Q: What does r2SCAN-D4//ωB97X-D3(BJ) give for dissociative electron attachment to gas-phase IrF2Cl yielding IrFCl⁻ + F (remark: not checked against measurements)?
A: The reaction threshold energy from thermochemistry at 0 K is 0.87 eV.

Q: What does TASK on r2SCAN+rVV10 geometries give for a short-circuited TaN(111)/Al0.75Sc0.25N(0001)/TaN(111) capacitor with a wurtzite film and N-terminated electrodes (8 cation planes in the film, cation-ordered with zigzag chains of the minority species, lattice mismatch taken up by straining the rock-salt TaN, sharp-interface monodomain model) (remark: the same calculation in r2SCAN+rVV10 missed its lab check; an electrode reconstructed; includes any change in the interface's bonding)?
A: The ΔΦB for electrons (P away from electrode − P toward electrode) is -0.57 eV.

Q: What does vdW-DF2 give for Br2 on (1×1)-H/Ru(0001), H at fcc sites (coverage 0.99 per nm², reacted: split into 2 × Br (on Ru), 1 Br-Br bond opened) (remark: not checked against measurements; other products may be lower)?
A: The energy of reactive adsorption from the gas phase, negative for exothermic adsorption is -1.23 eV.

Q: What does TASK on r2SCAN geometries give for C-substituted InP (F-43m, 3.7% C occupancy on the P site, 7.3×10²⁰ cm⁻³) (neutral dopant repeated periodically, cell clamped at the dopant-free r2SCAN+rVV10 lattice, SO coupling ignored) (remark: not checked against measurements)?
A: The hole Fermi energy Ev − EF of the undoped host at equal hole density in the rigid-band approximation is 0.205 eV and the rigid-band density of states at the Fermi level of the undoped host at the same hole concentration is 5.5e+21 per eV per cm³.